α-cristobalite SiO₂(101) with 4.9 Q³ silanols/nm², C atom (in C9H17HfN2O3; bonded to H and 2 C; C-C 1.34 to 1.48 Å) of the adsorbed product of the step O-Hf(C5H5)(NMe2)2* + O3 → O-Hf(NMe2)2(C5H5O3)* (earlier: HfCp(NMe2)3 binds at O-H and loses NMe2 as HNMe2), coverage 0.61 per nm²
functional: r2SCAN ΔSCF on r2SCAN+rVV10 geometries
remark: its lab check passed, but had no case like this; the product may have lower forms
core-level C 1s binding energy (from the vacuum level of the adsorbate-free surface, calibrated to one measured line): 290.03 eV

bare Mo(110), C atom (bonded to 2 H, C and Ga, and to Mo of the surface; one of 2 alike) of intact adsorbed GaEt3, coverage 0.89 per nm²
functional: RPBE ΔSCF on r2SCAN+rVV10 geometries
remark: its lab check passed, but had no case like this; at best metastable, as a reacted form is lower
core-level C 1s binding energy (from the Fermi level, calibrated to one measured line): 283.77 eV

hydroxylated m-HfO₂(1̄11) with 2.3 terminal OH, 2.3 bridging OH and 2.3 H₂O per nm², C atom (in C2H3O2; bonded to 3 H and C) of reacted acetic acid (split into C2H3O2 (on Hf) and H (on O)), coverage 0.76 per nm²
functional: HSE06 ΔSCF on r2SCAN+rVV10 geometries
remark: its lab check passed, but had no case like this; other products may be lower
core-level C 1s binding energy (from the vacuum level of the adsorbate-free surface, calibrated to one measured line): 290.30 eV

gaseous isopropoxodimethylindium (InMe2(OiPr)), C atom (bonded to 3 H and In; one of 2 alike), isolated molecule
functional: RPBE ΔSCF on r2SCAN+rVV10 geometries
remark: its lab check passed, but lacked some of these elements
core-level C 1s binding energy (from the vacuum level, calibrated to one measured line): 289.71 eV
core-level C 1s binding-energy shift (relative to C bonded to 4 H in gaseous CH4): -1.13 eV

gaseous tris(cyclopentadienyl)lanthanum (LaCp3), C atom (bonded to H, 2 C and La; one of 15 alike), isolated molecule
functional: HSE06 ΔSCF on r2SCAN+rVV10 geometries
remark: its lab check passed, but lacked some of these elements
core-level C 1s binding energy (from the vacuum level, calibrated to one measured line): 289.66 eV
core-level C 1s binding-energy shift (relative to C bonded to 4 H in gaseous CH4): -1.18 eV

Ir(111), with a quarter layer of O in fcc hollows (2×2), C atom (in C9H15Pt; bonded to 3 C and Pt) of the adsorbed product of the step Pt(MeCp)Me3 → C9H15Pt* + H* (Pt(MeCp)Me3 dissociates at a C-H bond of the ring's methyl), coverage 0.98 per nm²
functional: r2SCAN ΔSCF on r2SCAN+rVV10 geometries
remark: its lab check passed, but had no case like this; the product may have lower forms
core-level C 1s binding energy (from the Fermi level, calibrated to one measured line): 284.53 eV

Ru(0001) with a quarter monolayer of atomic oxygen adsorbed at hcp hollows in a (2×2) arrangement, C atom (bonded to 2 H, N and C; C-N 1.41 Å, C-C 1.52 Å) of intact adsorbed trimethyl(pyrrolidino)silane, coverage 0.99 per nm²
functional: r2SCAN ΔSCF on r2SCAN+rVV10 geometries
remark: its lab check passed, but had no case like this
core-level C 1s binding energy (from the Fermi level, calibrated to one measured line): 285.12 eV

bare monoclinic ZrO2(-111), C atom (in CHO2; bonded to H and 2 O) of reacted HCOOH (split into CHO2 (on Zr) and H (on O)), coverage 0.75 per nm²
functional: HSE06 ΔSCF on r2SCAN+rVV10 geometries
remark: its lab check passed, but had no case like this; other products may be lower; less sure, as electrons probably drifted into a level that the hole pulls down
core-level C 1s binding energy (from the vacuum level of the adsorbate-free surface, calibrated to one measured line): 294.27 eV

bare Ge(100), with buckled dimers (p(2×2)), C atom (bonded to 3 H and N; one of 2 alike) of intact adsorbed SiMe3(NMe2), coverage 0.78 per nm²
functional: PBEsol ΔSCF on r2SCAN+rVV10 geometries
remark: its lab check passed, but had no case like this
core-level C 1s binding energy (from the vacuum level of the adsorbate-free surface, calibrated to one measured line): 290.56 eV

(0001) face of wurtzite-structure ZnO after hydroxylation, carrying 5.6 OH bridges per nm², C atom (in C6H18N3Sn; bonded to 3 H and N; one of 6 alike) of the adsorbed product of the step O-H* + Sn(NMe2)4 → O-Sn(NMe2)3* + HNMe2, coverage 0.92 per nm²
functional: HSE06 ΔSCF on r2SCAN+rVV10 geometries
remark: its lab check passed, but had no case like this; the slab has an unscreened polarization field; the slab's own field lowers the top's lines by roughly 0.2 eV against the substrate's; the product may have lower forms
core-level C 1s binding energy (from the vacuum level of the adsorbate-free surface, calibrated to one measured line): 288.98 eV

F-terminated amorphous Al₂O₃ (7.2 F nm⁻²), C atom (in CH3; bonded to 3 H, and to Al of the surface) of reacted GaMe3 (split into C2H6Ga (on F) and CH3 (on Al)), coverage 0.90 per nm²
functional: r2SCAN ΔSCF on r2SCAN+rVV10 geometries
remark: its lab check passed, but had no case like this; one small patch, and a learned potential made the glass; the surface is metastable, as it has a lower form; other products may be lower
core-level C 1s binding energy (from the vacuum level of the adsorbate-free surface, calibrated to one measured line): 289.80 eV

gaseous 1,3-dimethylimidazol-2-ylidene (IMe), C atom (bonded to 3 H and N; one of 2 alike), isolated molecule
functional: PBEsol ΔSCF on r2SCAN+rVV10 geometries
core-level C 1s binding energy (from the vacuum level, calibrated to one measured line): 291.73 eV
core-level C 1s binding-energy shift (relative to C bonded to 4 H in gaseous CH4): 0.89 eV

bare AlN(10-10), C atom (in C2H6N; bonded to 3 H and N; C-N 1.47 Å) of the adsorbed product of the step Hf(NMe2)4 → Hf(NMe2)3* + NMe2*, coverage 1.08 per nm²
functional: r2SCAN ΔSCF on r2SCAN+rVV10 geometries
remark: its lab check passed, but had no case like this; the product may have lower forms
core-level C 1s binding energy (from the vacuum level of the adsorbate-free surface, calibrated to one measured line): 289.97 eV

pristine RuAl(110), C atom (bonded to 3 H and N; one of 2 alike) of intact adsorbed SiMe3(NMe2), coverage 1.00 per nm²
functional: RPBE ΔSCF on r2SCAN+rVV10 geometries
remark: its lab check passed, but had no case like this
core-level C 1s binding energy (from the Fermi level, calibrated to one measured line): 285.67 eV

amorphous Si₃N₄ (NH₂: 4.3 nm⁻², NH: 4.3 nm⁻²), C atom (bonded to H, 2 C and Zr; one of 5 alike) of intact adsorbed ZrCp(NMe2)3, coverage 0.86 per nm²
functional: r2SCAN ΔSCF on r2SCAN+rVV10 geometries
remark: its lab check passed, but had no case like this; one small patch, and a learned potential made the glass; the surface is metastable, as it has a lower form; partly dissociated, with a bond stretched by over 18%; a bond of the surface opens
core-level C 1s binding energy (from the vacuum level of the adsorbate-free surface, calibrated to one measured line): 289.56 eV

gaseous (1,3-cyclohexadiene)(methylcyclopentadienyl)iridium (Ir(MeCp)(chd)), C atom (bonded to 2 H and 2 C; one of 2 alike), isolated molecule
functional: r2SCAN ΔSCF on r2SCAN+rVV10 geometries
remark: its lab check passed, but lacked some of these elements
core-level C 1s binding energy (from the vacuum level, calibrated to one measured line): 289.83 eV
core-level C 1s binding-energy shift (relative to C bonded to 4 H in gaseous CH4): -1.01 eV
initial-state part of the C 1s shift (relative to C bonded to 4 H in gaseous CH4): 0.17 eV
final-state (screening) part of the C 1s shift (relative to C bonded to 4 H in gaseous CH4): -1.18 eV

bare amorphous InGaZnO₄ substrate, C atom (in C2H5O; bonded to 2 H, O and C) of reacted Si(OEt)4 (split into C6H15O3Si (on O and Zn) and C2H5O (on Zn)), coverage 0.86 per nm²
functional: PBEsol ΔSCF on r2SCAN+rVV10 geometries
remark: its lab check passed, but had no case like this; one small patch, and a learned potential made the glass; other products may be lower
core-level C 1s binding energy (from the vacuum level of the adsorbate-free surface, calibrated to one measured line): 291.78 eV

bare W(110), C atom (in C8H23N4Zr; bonded to 3 H and N; one of 7 alike) of reacted Zr(NMe2)4 (split into C8H23N4Zr (on W) and H (on W)), coverage 0.88 per nm²
functional: PBEsol ΔSCF on r2SCAN+rVV10 geometries
remark: its lab check passed, but had no case like this; other products may be lower
core-level C 1s binding energy (from the Fermi level, calibrated to one measured line): 285.39 eV

bare Al(111) slab, C atom (in CH3; bonded to 3 H, and to Al of the surface) of reacted GaMe3 (split into C2H6Ga (on Al) and CH3 (on Al)), coverage 0.91 per nm²
functional: RPBE ΔSCF on r2SCAN+rVV10 geometries
remark: its lab check passed, but had no case like this; other products may be lower
core-level C 1s binding energy (from the Fermi level, calibrated to one measured line): 283.12 eV

bare Rh(111), C atom (bonded to 2 O and C) of intact adsorbed EtCOOH, coverage 1.01 per nm²
functional: RPBE ΔSCF on r2SCAN+rVV10 geometries
remark: its lab check passed, but had no case like this
core-level C 1s binding energy (from the Fermi level, calibrated to one measured line): 287.38 eV

clean Si(100)-p(2×2) with buckled dimers, C atom (bonded to H and 2 C, and to Si of the surface; one of 2 alike) of intact adsorbed MgCp2, coverage 0.85 per nm²
functional: r2SCAN ΔSCF on r2SCAN+rVV10 geometries
remark: its lab check passed, but had no case like this; partly dissociated, with a bond stretched by over 18%
core-level C 1s binding energy (from the vacuum level of the adsorbate-free surface, calibrated to one measured line): 289.90 eV

bare GaAs(110), C atom (in CH3; bonded to 3 H, and to Ga of the surface) of reacted GaMe3 (split into C2H6Ga (on As) and CH3 (on Ga)), coverage 0.74 per nm²
functional: PBEsol ΔSCF on r2SCAN+rVV10 geometries
remark: its lab check passed, but had no case like this; other products may be lower
core-level C 1s binding energy (from the vacuum level of the adsorbate-free surface, calibrated to one measured line): 288.11 eV

gaseous bis(ethylcyclopentadienyl)ruthenium (Ru(EtCp)2), C atom (bonded to 3 C and Ru; one of 2 alike), isolated molecule
functional: HSE06 ΔSCF on r2SCAN+rVV10 geometries
remark: its lab check passed, but lacked some of these elements
core-level C 1s binding energy (from the vacuum level, calibrated to one measured line): 290.06 eV
core-level C 1s binding-energy shift (relative to C bonded to 4 H in gaseous CH4): -0.78 eV

uncovered, distorted (100) face of TaN in its cubic phase, C atom (bonded to 3 H and C; one of 2 alike) of intact adsorbed acetylacetone (enol), coverage 0.65 per nm²
functional: RPBE ΔSCF on r2SCAN+rVV10 geometries
remark: its lab check passed, but had no case like this; the thin slab distorts; the surface is metastable, as it has a lower form; the slab is probably too thin, so it may be 0.4 eV off; at best metastable, as a reacted form is lower
core-level C 1s binding energy (from the Fermi level, calibrated to one measured line): 285.31 eV

(100)-oriented Si₀.₅Ge₀.₅ in the 2×1 dimer reconstruction with one chemisorbed H at every dimer atom, C atom (in C9H24HfN3; bonded to 3 H and N; one of 3 alike) of the adsorbed product of the step Si-H* + Hf(NEtMe)4 → Si-Hf(NEtMe)3* + HNEtMe, coverage 0.82 per nm²
functional: PBEsol ΔSCF on r2SCAN+rVV10 geometries
remark: its lab check passed, but had no case like this; one random arrangement of the alloy; the product may have lower forms
core-level C 1s binding energy (from the vacuum level of the adsorbate-free surface, calibrated to one measured line): 290.22 eV

bare TiN(100), C atom (in C5H5; bonded to H and 2 C; one of 3 alike) of the adsorbed product of the step RuCp2 → Ru(C5H5)* + C5H5*, coverage 0.86 per nm²
functional: PBEsol ΔSCF on r2SCAN+rVV10 geometries
remark: its lab check passed, but had no case like this; the product may have lower forms
core-level C 1s binding energy (from the Fermi level, calibrated to one measured line): 284.48 eV

gaseous tetrakis(tert-butoxo)tin (Sn(OtBu)4), C atom (bonded to 3 H and C; one of 12 alike), isolated molecule
functional: RPBE ΔSCF on r2SCAN+rVV10 geometries
core-level C 1s binding energy (from the vacuum level, calibrated to one measured line): 290.02 eV
core-level C 1s binding-energy shift (relative to C bonded to 4 H in gaseous CH4): -0.82 eV

hydroxylated hexagonal La2O3(0001), with 10.0 OH per nm², C atom (in C6H16HfN2; bonded to 3 H and N; one of 2 alike) of the adsorbed product of the step O-H* + O-Hf(NEtMe)3* → (O)2Hf(NEtMe)2* + HNEtMe (earlier: Hf(NEtMe)4 binds at O-H and loses NEtMe as HNEtMe), coverage 0.83 per nm²
functional: r2SCAN ΔSCF on r2SCAN+rVV10 geometries
remark: its lab check passed, but had no case like this; one of several forms of this termination; the surface is metastable, as it has a lower form; the product may have lower forms; a little less sure, as it converged slowly
core-level C 1s binding energy (from the vacuum level of the adsorbate-free surface, calibrated to one measured line): 289.05 eV